Simulation summary

Ag2HgSI2 (Cmc21), (100)-oriented surface, slab thickness = 13.6 Å / DFT (r2SCAN) / CBM depth below vacuum: 4.3 eV
CsO3 (P21/c), (001) surface, 7.7 Å film / DFT-LDA / CBM depth below vacuum: 3.4 eV
Ba2PN3 (P-1), (001) surface, 6.3 Å film / hybrid DFT (HSE06) / CBM depth below vacuum: 0.7 eV
Li2MnTeO6 (C2), (100)-oriented surface, slab thickness = 4.7 Å / DFT (r2SCAN) / CBM depth below vacuum: 4.5 eV
In3GaN2As2 (Cm), (010)-oriented surface, slab thickness = 9.6 Å / EV93 / CBM depth below vacuum: 3.9 eV
BaPdS2 (Cmcm), (110)-oriented surface, slab thickness = 17.0 Å / DFT (r2SCAN) / CBM depth below vacuum: 2.9 eV
InSbSe3, neutral Sb-on-In antisite in a sheet, 35-atom cell / r2SCAN+D4 (remark: doubtful) / CBM depth below vacuum: 4.4 eV
MgHg2S3 (Cmc21), (100)-oriented surface, slab thickness = 6.1 Å / N12 / CBM depth below vacuum: 3.8 eV